## (10-10)-oriented β-Si<sub>3</sub>N<sub>4</sub> covered by NH<sub>2</sub> and NH species at respective areal densities of 4.5 and 4.5 per nm², etch step (*N)3SiF + HCl(g) → (*N)2SiClF + *NH (HCl breaking the Si-N back bond), cell area 1.32 nm²
r2SCAN+rVV10 results
length of the new Si-Cl bond in the product: 2.09 Å
length of the new N-H bond in the product: 1.02 Å

## diamond cubic Si (Fd-3m), Pt on Si's site next to Se on Si's site, charge 0, spin 1, about C3v symmetry, nucleus: Si with 3 Si at 2.34 to 2.36 Å and 1 Se at 2.42 Å, 3.92 Å from the atom with the most spin, mean of 3 alike
HSE results
remark: the ground state is unsure; sensitive to the k-mesh; rough, as it's sensitive to the k-mesh; the isotropic part lacks core polarization
principal ²⁹Si hyperfine value (smallest in size): -3.40 MHz
principal ²⁹Si hyperfine value (middle in size): -3.43 MHz
principal ²⁹Si hyperfine value (largest in size): -5.92 MHz

## anatase (TiO<sub>2</sub>), fluorine dopant on an oxygen site complexed with an yttrium dopant on a titanium site, charge +1, spin 1/2, about C2v symmetry, nucleus: O with 3 Ti at 1.92 to 1.99 Å, 2.69 Å from the atom with the most spin, mean of 4 alike
DD-PBE0 on HSE06 geometries results
remark: a lower, rearranged state exists; the sign means little, as η is near 1
quadrupole coupling eQVzz/h of ¹⁷O: 1.13 MHz

## Ir at one Si site 0.3 Å deep in the Si-terminated C49-TiSi<sub>2</sub>(021) slab, axis setting a < c < b
BEEF-vdW on rescaled rev-vdW-DF2 geometries results
remark: the same calculation in rev-vdW-DF2 missed its lab check on pure metals; the real surface would probably be partly covered by its own adatoms
substitution energy (Ir taken from solid Ir, Si returned to solid Si): 0.07 eV
segregation energy (from the like site 5.1 Å deep, negative if this site is favored): -0.12 eV

## amorphous In-Ga-Zn oxide (In:Ga:Zn = 1:3:2), O atom (bonded to 2 Ga and 2 Zn; to 1 Ga and 2 Zn without the defect; 3.21 Å from the defect) at an O vacancy (charge 0; the missing O was bonded to 2 Ga and 2 Zn; nearest metals Zn at 1.5 Å, Ga at 1.5 Å, Zn at 2.3 Å, Ga at 2.3 Å and Ga at 3.5 Å)
r²SCAN results
remark: not checked against measurements; a learned potential made the glass; with the core hole its sign may differ
initial-state O 1s binding-energy shift (relative to its element's mean in the defect-free film): 0.22 eV
initial-state O 1s binding-energy shift (relative to the same atom without the defect): -0.07 eV

## Ge(110), with one F on each top Ge atom, etch step (*Ge)(*GeF)GeF2 + HF(g) → (*GeF)GeF3 + *GeH (HF breaking the Ge-Ge back bond; once the site has reacted with 1 F2), 1.36 nm² cell
transition-state theory on RPBE//r2SCAN+rVV10 results
remark: r2SCAN+rVV10 missed its lab check on barriers
log10 of the rate of crossing the barrier in s⁻¹ (from the gas at 1 Torr, per free site, 25 °C): -14.6
log10 of the rate of crossing the barrier in s⁻¹ (from the gas at 1 Torr, per free site, 250 °C): -7.4
log10 of the rate of crossing the barrier in s⁻¹ (from the gas at 1 Torr, per free site, 600 °C): -3.4

## gas-phase reaction Ir(C5Me5)(CO)2 → Ir(CO)2 + C5Me5
a collision-limit estimate on ωB97M(2)//PBE0-D3(BJ) results
remark: not checked against measurements; far from the other functionals; spin-orbit coupling is treated only roughly
log10 of an upper bound on the high-pressure rate constant in s⁻¹ (200 °C): -28.4
log10 of an upper bound on the high-pressure rate constant in s⁻¹ (300 °C): -20.2
log10 of an upper bound on the high-pressure rate constant in s⁻¹ (400 °C): -14.4

## hydrogen interstitial (H_i) in amorphous In-Sn oxide with In:Sn = 5:1, model 1 (155 atoms/cell), Fermi level at E<sub>C</sub>, reservoir ½H<sub>2</sub>
HISS results
remark: a learned potential made the glass; not checked against measurements; includes a lasting rearrangement of the glass
formation energy at the most stable site (charge -1, as a hydroxyl beside two trapped electrons): 0.32 eV

## uncovered, distorted (100) face of TaN in its cubic phase, Cl atom (bonded to Mo) of intact adsorbed MoCl5, adsorption density 0.65 nm⁻²
RPBE ΔSCF on r2SCAN+rVV10 geometries results
remark: its lab check passed, but had no case like this; the thin slab distorts; the surface is metastable, as it has a lower form; may be in another magnetic state; the slab is probably too thin, so it may be 0.4 eV off
core-level Cl 2p3/2 binding energy (from the Fermi level, calibrated to one measured line): 197.45 eV

## transfer of one hydrogen atom from HCOOH* to the surface, leaving COOH*, on Rh(111) initially covered with 1.3 Cp rings/nm², supercell area of 1.57 nm²
RPBE//rev-vdW-DF2 results
remark: not checked against measurements
reaction energy (each species adsorbed separately): -0.48 eV

## a-InGaO (In:Ga = 3:1), O atom (of a hydroxyl; neighbours Ga at 2.24 Å (which has 6 O), In at 2.26 Å (5 O), In at 2.28 Å (6 O); H at 0.969 Å; 0.97 Å from the defect) at interstitial H (charge -1; as a hydroxyl; nearest metals Ga at 2.4 Å, In at 2.6 Å, In at 2.7 Å, In at 2.8 Å and In at 2.9 Å)
HSE06 ΔSCF on r2SCAN geometries results
remark: a learned potential made the glass; metals trap two of the electrons, and in HSE06 such forms are almost never as stable as charge +1; includes a lasting rearrangement of the glass; without the cell's charged background, about 0.2 eV higher per unit of positive charge
core-level O 1s binding-energy shift (relative to its element's mean in the defect-free film): 1.44 eV

## La-for-Ru substitution in amorphous Ru<sub>46</sub>W<sub>28</sub>N<sub>26</sub>, avg. over sites
RPBE on r2SCAN geometries results
remark: not checked against measurements; a learned potential made the glass; some hops differ from the host atom's; only 1 site gave a value; sites were chosen for an easy hop of the host's atom
binding energy to a neighbouring Ru vacancy (positive if they attract): 2.16 eV

## AlAs, carbon dopant on an arsenic site complexed with the arsenic vacancy, charge 0, atom: Al with 1 C at 1.95 Å and 2 As at 2.46 Å, 1.9 Å from the defect
PBEsol ΔSCF on r2SCAN geometries results
remark: such values missed their lab check, which had only other elements; one k-point can split like atoms by about 0.3 eV
core-level Al 2p binding-energy shift (relative to the perfect crystal): 0.45 eV

## wurtzite ZnO (P63mc), Si on Zn's site next to a vacancy of Zn, charge 0, C1 symmetry, local vibrational mode: the 3rd highest of 5 found about its light atoms
HSE06 at r2SCAN's lattice results
remark: its lab check passed, but had no case like this; further local modes may be missing
harmonic wavenumber: 821 cm-1

## hydroxylated α-quartz SiO<sub>2</sub>(0001) surface with a geminal silanol density of 9.7 OH/nm², etch step (*O)2Si(OH)2 + HF(g) + NH3(g) → (*O)2SiF(OH) + H2O(g) + NH3(g) (HF replacing OH, with NH3 as the proton's relay), 1.44 nm² supercell
r2SCAN+rVV10 results
remark: not checked against measurements; a proton is already shared or passed in the adsorbed state
co-adsorption energy of both molecules before reaction (negative if bound): -1.43 eV

## GaN, gold dopant on a gallium site, charge +1, spin 3/2, about C3v symmetry, nucleus: N with 4 Ga at 1.94 to 1.95 Å, 4.92 Å from the atom with the most spin, mean of 3 alike
DD-PBE0 on HSE06 geometries results
isotropic ¹⁴N hyperfine coupling a: 0.83 MHz
axial ¹⁴N hyperfine coupling b (A∥ = a + 2b): 0.49 MHz
quadrupole coupling eQVzz/h of ¹⁴N: 0.17 MHz
net spin on the atom (in its Voronoi cell): 0.025 electrons

## N vacancy close to the Al<sub>0.25</sub>Ga<sub>0.75</sub>N(0001)/Al<sub>2</sub>O<sub>3</sub> interface, 6.1 Å into the Al0.25Ga0.75N from interface 2, the N face, (000-1), of Al0.25Ga0.75N against Al2O3, total charge +1, reaction: the N vacancy + H2 → 2 H on its cations
HISS results
remark: one path at one site in one model; the H2 is bound to the site; the start is hardly a minimum; more than one step, with one saddle converged; not checked against measurements
forward barrier: 0.04 eV

## gaseous styrene
binary-encounter-Bethe (BEB) theory on G0W0 levels//ωB97X-D3(BJ) results
remark: not checked against measurements
total electron-impact ionization cross section at 70 eV: 19.2 Å²
total electron-impact ionization cross section at 100 eV: 18.6 Å²
total electron-impact ionization cross section at 200 eV: 14.6 Å²
total electron-impact ionization cross section at 500 eV: 8.47 Å²
total electron-impact ionization cross section at 1000 eV: 5.11 Å²

## RuAl(110) at a terrace Br density of 1.0 per nm², etch step *Ru + *Br → RuBr(g) (the Ru is an adatom, and takes Br from the terrace), 1.00 nm² supercell
r2SCAN+rVV10 results
remark: r2SCAN+rVV10's magnetism here may be an artefact
Ru-Br distance at the transition state (a bond that the reaction forms): 2.83 Å
Ru-Br distance at the transition state (a bond that the reaction breaks, shorter of two): 2.79 Å
Ru-Br distance at the transition state (a bond that the reaction breaks, longer of two): 2.79 Å
lower bound on the transition state's imaginary frequency: 54 cm-1

## a-InZnO (In:Zn = 1:2), Zn atom (bonded to 5 O; 3.70 Å from the defect) at an O vacancy (charge +2; the missing O was bonded to 3 In and 1 Zn; nearest metals In at 2.2 Å, Zn at 2.2 Å, In at 2.5 Å, In at 2.5 Å and Zn at 3.2 Å)
HSE06 on r2SCAN geometries results
remark: such values missed their lab check; a learned potential made the glass; includes a lasting rearrangement of the glass
quadrupole coupling C_Q of ⁶⁷Zn: 27.4 MHz

## bare Cu2O(111), C atom (in C2H5; bonded to 2 H and C, and to O of the surface) of reacted ZnEt2 (split into C2H5Zn (on Cu and O) and C2H5O (with O from the slab, with no bond to the surface)), coverage 0.81 per nm²
r2SCAN ΔSCF on r2SCAN+rVV10 geometries results
remark: not checked against measurements; another termination may be more stable; the surface is metastable, as it has a lower form; includes a rearrangement of the slab; other products may be lower; less sure, as electrons probably drifted into a level that the hole pulls down
core-level C 1s binding-energy shift (relative to C bonded to 2 H, C and Zn in gaseous ZnEt2): 1.85 eV
final-state (screening) part of the C 1s shift (relative to C bonded to 2 H, C and Zn in gaseous ZnEt2): -0.99 eV

## amorphous Ga2O3, O atom (bonded to 3 Ga; 2.92 Å from the defect) at an O vacancy holding two H (charge 0; as two H on metals; the missing O was bonded to 3 Ga; nearest metals Ga at 1.7 Å, Ga at 2.1 Å, Ga at 2.9 Å, Ga at 3.2 Å and Ga at 3.5 Å)
LAK on r2SCAN geometries results
remark: such values missed their lab check; a learned potential made the glass
quadrupole coupling C_Q of ¹⁷O: 5.30 MHz

## a-InGaZnO (In:Ga:Zn = 10:1:1), O atom (bonded to 3 In; 3.73 Å from the defect) at interstitial H (charge -1; as a hydroxyl; nearest metals In at 2.3 Å, Zn at 2.4 Å, In at 2.5 Å, In at 2.7 Å and In at 2.9 Å)
r²SCAN results
remark: such values missed their lab check; a learned potential made the glass; it may ionize in a larger cell; metals trap two of the electrons, and in HSE06 such forms are almost never as stable as charge +1; includes a lasting rearrangement of the glass
quadrupole coupling C_Q of ¹⁷O: 5.23 MHz
field-gradient asymmetry η: 0.65

## a single Co adatom on two layers of pseudomorphic Nb on Mo(110)
r2SCAN+rVV10 results
remark: not checked against measurements; functionals disagree on its spin; the added element's arrangement is assumed
hopping diffusion barrier in the easiest direction: 0.256 eV